Simulation summary

formula	case	theory	remark	result
clean TiN(100) surface	reaction Ru(dmbd)(CO)3 → Ru(dmbd)(CO)2* + CO* (Ru(dmbd)(CO)3 = tricarbonyl(2,3-dimethylbutadiene)ruthenium) at a full inhibitor layer of butylphosphonic acid (bound by BuPO3H2 → PC4H10O3* + ½ H2; 5.6 per nm²), less one molecule per cell,, surface cell area 1.78 nm², p = 10 Pa	transition-state theory on rev-vdW-DF2//r²SCAN+rVV10	not checked against measurements; from a constrained structure, not a true saddle; with estimated vibrations	lg of the reactive collision probability at the surface at 250 °C -49.7
clean tungsten (110) surface	reaction MoCl5 → MoCl4* + Cl* at a full inhibitor layer of 2,2,6,6-tetramethyl-3,5-heptanedione (enol) (bound by Hthd → C11H19O2* + ½ H2; 1.3 per nm²), less one molecule per cell,, surface cell area 1.48 nm², p = 10 Pa	transition-state theory on rev-vdW-DF2//r²SCAN+rVV10	not checked against measurements; an unconfirmed saddle; with estimated vibrations	lg of the reactive collision probability at the surface at 400 °C 0.0
bare NiSi(010) surface, indexed in Pnma with b as the shortest axis	reaction MoCl5 → MoCl4* + Cl* at a full inhibitor layer of aniline (bound by aniline → C6H6N* + H*; 2.7 per nm²), less one molecule per cell,, surface cell area 1.13 nm², p = 10 Pa	transition-state theory on r²SCAN+rVV10	not checked against measurements; an upper limit; the slab has a lower form; with estimated vibrations	lg of the reactive collision probability at the surface at 400 °C 0.0
clean ruthenium (0001) surface	reaction RuO4 → RuO3* + O* at a full inhibitor layer of (dimethylamino)trimethylsilane (bound by SiMe3(NMe2) → SiC5H14N* + ½ H2; 1.9 per nm²), surface cell area 1.57 nm², p = 10 Pa	transition-state theory on optB88-vdW//r²SCAN+rVV10	not checked against measurements; from a constrained structure, not a true saddle; the inhibitors move aside, over an unknown barrier; with estimated vibrations	lg of the reactive collision probability at the surface at 250 °C 0.0
protonolysis reaction WCl$_{6}$ + HN(CH$_{3}$)$_{2}$ → W(N(CH$_{3}$)$_{2}$)Cl$_{5}$ + HCl in the gas phase	-	transition-state theory with Eckart tunneling on ωB97M-V//ωB97X-D3(BJ)	this method missed its lab check on rates	log10 per-collision reaction probability (HPL, 100 °C) -15.1; log10 per-collision reaction probability (HPL, 200 °C) -13.0; log10 per-collision reaction probability (HPL, 300 °C) -11.7; log10 per-collision reaction probability (HPL, 400 °C) -10.7
clean molybdenum (110) surface	reaction MoO2Cl2 → MoO2Cl* + Cl* at a full inhibitor layer of butyl(dimethylamino)dimethylsilane (bound by SiMe2(nBu)(NMe2) → SiC8H20N* + ½ H2; 2.0 per nm²), less one molecule per cell,, surface cell area 1.54 nm², p = 10 Pa	transition-state theory on optB88-vdW//r²SCAN+rVV10	not checked against measurements; an upper limit; with estimated vibrations	lg of the reactive collision probability at the surface at 400 °C 0.0
amorphous Al2O3 with 7.2 OH per nm²	reaction Mo(C6H6)2 → Mo(C6H6)* + C6H6 at a full inhibitor layer of (dimethylamino)trimethylsilane (bound by SiMe3(NMe2) + H* → SiC3H9* + C2H7N; 2.7 per nm²), less one molecule per cell,, 1.11 nm² cell, gas at 10 Pa	transition-state theory on HSE06-D3(BJ)//r²SCAN+rVV10	not checked against measurements; a structure isn't fully relaxed; from a constrained structure, not a true saddle; one patch of a glass that a learned potential made; the slab has a lower form; the true top may be higher; with estimated vibrations	lg of the reactive collision probability at the surface at 250 °C -13.2
bare WC(0001), ending in W	reaction HfCl4 → HfCl3* + Cl*, surface cell area 0.88 nm², p = 10 Pa	transition-state theory on rev-vdW-DF2//r²SCAN+rVV10	this method missed its lab check on sticking probabilities; a higher saddle may lie on the way; a lower, reacted state exists; an upper limit; no saddle was found	lg of the reactive collision probability at the surface at 250 °C 0.0